Calculated properties

Formula, Symmetry, Case, Method, Remark, Result
LaRhSi3, "I4mm, no. 107", -, PBEsol+DMFT, -, largest long-lived d-shell local moment in the paramagnetic state 0.000 μB; largest equal-time local magnetic moment of any d shell 1.152 μB; quasiparticle mass enhancement 1.016
MgTiPtCu, F-43m, -, HSE12s, -, volume per atom 15.1 Å^3/atom
Sn2S3Te, Pm, on the lattice of W2S3Te, r²SCAN+D3(BJ), -, lowest q = 0 optical phonon frequency ν_opt (minus sign if imaginary) 59.21 cm^-1
HgZn4Se2Te3, "R3m, no. 160", under uniaxial strain of +1.2% in the [11-20] direction, DFT-PBEsol, -, "total energy per atom referenced to zero strain 0.590 meV atom⁻¹; σ (uniaxial, tension positive) 0.633 GPa"
ZnN6, P21/c, +2% biaxial strain in the (001) plane, rVV10, -, lowest q = 0 optical phonon frequency ν_opt (minus sign if imaginary) 27.65 cm^-1
YAgTe2, "P-3m1, no. 164", -, DFT-HSE06, -, ΔHf -1.13 eV atom⁻¹
WMoRu4Rh2, "Amm2, no. 38", keeping the WMoRu4Ag2 lattice, DFT (LDA), -, DOS within ~0.2 eV of EF 0.695 states/eV per atom
LiO2Cl, "C2/c, no. 15", -, MACE-MPA-0 (machine-learned potential), without LO-TO splitting, ω_max(Γ) 796 cm^-1
Zn4SO3, "P-43m, no. 215", -, DFT-r2SCAN, -, density ρ 5.271 g/cm^3; ⟨dNN⟩ 2.036 Å; lattice parameter a 4.756 Å; mean bond length at the S site for 4-fold coordination 2.238 Å; mean bond length at the O site for 4-fold coordination 2.007 Å
SnSi5, "C2/m, no. 12", -, DFT-HSE06, -, ΔHf 0.08 eV atom⁻¹
TiPdTe4, "P-3m1, no. 164", keeping the PtPdTe4 lattice, OFR2, -, spin polarisation near the Fermi level 60.46 %; maximum local spin moment 0.417 μB
Ti3GaB, Pm-3m, -, optB88-vdW, without LO-TO splitting, ω_max(Γ) 708 cm^-1
Ga4AlN5, "R3m, no. 160", -, PET-OMAD-S (machine-learned potential), without LO-TO splitting, ω_max(Γ) 762 cm^-1
GaAsSSe3, "P1, no. 1", keeping the GaPSSe3 lattice, DFT-r2SCAN, -, theoretical direct band gap 1.562 eV
HfPtSSe3, "P3m1, no. 156", biaxially strained by +4.5% in the (0001) plane, r²SCAN+D3(BJ), -, lowest q = 0 optical phonon frequency ν_opt (minus sign if imaginary) 23.84 cm^-1
LaSc2Ga3, "P4/mmm, no. 123", biaxially strained by -0.8% in the (001) plane, HISS, -, DOS within ~0.2 eV of EF 0.350 states/eV per atom; total energy per atom referenced to zero strain 0.975 meV atom⁻¹; mean biaxial stress (tension positive) -0.930 GPa
RbK2TlI4, P2/m, -, DFT-PBEsol, -, θD from the mean sound velocity 113.2 K
Sn2Ge2SSe3, "Pm, no. 6", -, rev-vdW-DF2, -, conduction-band effective mass 0.35 m₀
RbAgAlF6, "C2, no. 5", keeping the RbAgGaF6 lattice, DFT-r2SCAN, -, lowest q = 0 optical phonon frequency ν_opt (minus sign if imaginary) 27.11 cm^-1
Rb2AuCuSe2, "C2/m, no. 12", -, DFT-r2SCAN, -, ΔHf -0.85 eV atom⁻¹
MgZnO2, "P-4m2, no. 115", biaxially strained by -1.5% in the (001) plane, MS2, -, volume per atom 11.7 Å^3/atom
Ir4PdPt3, "I4/mmm, no. 139", keeping the Co4PdPt3 lattice, PBEsol+SOC, -, DOS within ~0.2 eV of EF 1.154 states/eV per atom
Mo5Nb3, "P4/mmm, no. 123", -, DFT-r2SCAN, -, DOS within ~0.2 eV of EF 0.471 states/eV per atom
Pt2S2SeTe, P3m1, -, r²SCAN+rVV10, -, ΔHf -0.41 eV atom⁻¹
Mo2InC, "R3m, no. 160", -, DFT-HSE06, -, DOS within ~0.2 eV of EF 0.393 states/eV per atom; mean Fermi velocity ⟨vF⟩ 5.936 10⁵ m/s
Ti3S2Se4, "P-3m1, no. 164", -, rev-vdW-DF2, -, DOS within ~0.2 eV of EF 0.312 states/eV per atom
V3Fe5, "R32, no. 155", -, DFT-r2SCAN, doubtful, lowest q = 0 optical phonon frequency ν_opt (minus sign if imaginary) 146.8 cm^-1
Pb2CdSnSe4, "R3m, no. 160", under uniaxial strain of -1.6% in the [0001] direction, DD-PBE0, -, theoretical direct band gap 0.423 eV
NbZrW, "Imma, no. 74", -, DFT-r2SCAN, -, DOS within ~0.2 eV of EF 0.760 states/eV per atom; ħω_p (directional average) 3.729 eV; mean ρ0 × λ over crystal directions 14.65 10⁻¹⁶ Ω m²
K2CaI3Br, "Cm, no. 8", -, DFT-r2SCAN, -, "density ρ 3.496 g/cm^3; ⟨dNN⟩ 3.176 Å; lattice parameter a 14.34 Å; b 4.516 Å; c 9.693 Å; ∠(a, c) of the conventional cell 118.8 deg"
Li2NbBiO6, R-3, -, DFT-r2SCAN, without LO-TO splitting, ω_max(Γ) 773 cm^-1
Li2TiSe3, Imm2, -, DFT-PBEsol, without LO-TO splitting, ω_max(Γ) 372 cm^-1